First-principles data

Compound; Symmetry; System; Functional; Remark; Principal ⁶⁹Ga hyperfine value (smallest in size) [MHz]; Principal ⁶⁹Ga hyperfine value (middle in size) [MHz]; Principal ⁶⁹Ga hyperfine value (largest in size) [MHz]
beta-Ga2O3; C2/m; Mg on Ga's site next to interstitial H, charge +1, spin 1/2, on the Ga site with 6 O at a mean 2.00 Å, about C1 symmetry, nucleus: Ga with 4 O at 1.80 to 1.92 Å, 1.92 Å from the atom with the most spin; HSE06; the isotropic part lacks core polarization; -71.8; -76.8; -79.9
alpha-GaN; -; V(Ga)-H(i) pair, charge -1, spin 1/2, about C1 symmetry, nucleus: Ga with 4 N at 1.93 to 1.96 Å, 1.93 Å from the atom with the most spin; HSE06; the isotropic part lacks core polarization; -98.0; -101; -101